PBEsol on HSE06 geometries run on 2H-AlN, Hf-Zn pair (Hf_Al–Zn_Al), charge -1, spin 1/2, about Cs symmetry, nucleus: Al with 4 N at 1.89 to 1.93 Å, 2.99 Å from the atom with the most spin, mean of 2 alike finished: aluminum-27 nuclear quadrupole coupling eQV_zz/h = -1.40 MHz, N↑ − N↓ in the atom's Voronoi cell = 0.102 electrons
DD-PBE0 on HSE06 geometries run on α-Al2O3, La-La pair (La_Al–La_Al), charge -1, spin 1/2, about C1 symmetry, nucleus: Al with 6 O at 1.79 to 2.08 Å, 2.98 Å from the atom with the most spin finished: aluminum-27 nuclear quadrupole coupling eQV_zz/h = 6.07 MHz, N↑ − N↓ in the atom's Voronoi cell = 0.038 electrons
HSE06 run on cubic diamond (C), Al-C pair (Al_C–C_i), charge -2, spin 1/2, about Cs symmetry, nucleus: Al with 5 C at 1.80 to 2.04 Å, part of the defect, 2.4 Å from the atom with the most spin finished: aluminum-27 nuclear quadrupole coupling eQV_zz/h = -8.17 MHz, quadrupolar asymmetry parameter η_Q = 0.46, N↑ − N↓ in the atom's Voronoi cell = 0.002 electrons, integrated p spin density inside the atomic PAW sphere = 0.001 electrons
DD-PBE0 on HSE06 geometries run on monoclinic HfO2 (P21/c), Al on Hf's site next to Al on Hf's site, charge -1, spin 1/2, about C1 symmetry, nucleus: Al with 4 O at 1.84 to 1.88 Å, part of the defect, 2.62 Å from the atom with the most spin (remark: this charge is never the stable one) finished: aluminum-27 nuclear quadrupole coupling eQV_zz/h = 9.99 MHz, N↑ − N↓ in the atom's Voronoi cell = -0.007 electrons
HSE06 run on 4H-SiC, Al-B pair (Al_Si–B_C), 4H polytype, charge -1, spin 1/2, on the hexagonal site of Si and the quasi-cubic site of C, about Cs symmetry, nucleus: Al with 3 C at 1.96 Å and 1 B at 2.12 Å, part of the defect, 2.12 Å from the atom with the most spin finished: aluminum-27 nuclear quadrupole coupling eQV_zz/h = 10.9 MHz, quadrupolar asymmetry parameter η_Q = 0.04, N↑ − N↓ in the atom's Voronoi cell = 0.146 electrons, N_s↑ − N_s↓ in the atom's PAW sphere = 0.010 electrons, integrated p spin density inside the atomic PAW sphere = 0.069 electrons, d-projected spin magnetization within the atom's PAW sphere = 0.015 electrons
HSE06 run on ordered Hf0.5Zr0.5O2 (Pc), Al-Si pair (Al_Hf–Si_Hf), polar orthorhombic phase, Hf and Zr in alternate (001) planes, charge 0, spin 1/2, about C1 symmetry, nucleus: Al with 6 O at 1.83 to 2.08 Å, part of the defect, 1.83 Å from the atom with the most spin (remark: a lower, rearranged state exists) finished: aluminum-27 nuclear quadrupole coupling eQV_zz/h = -7.68 MHz, quadrupolar asymmetry parameter η_Q = 0.51, N↑ − N↓ in the atom's Voronoi cell = -0.009 electrons, N_s↑ − N_s↓ in the atom's PAW sphere = -0.003 electrons, integrated p spin density inside the atomic PAW sphere = -0.005 electrons, d-projected spin magnetization within the atom's PAW sphere = -0.001 electrons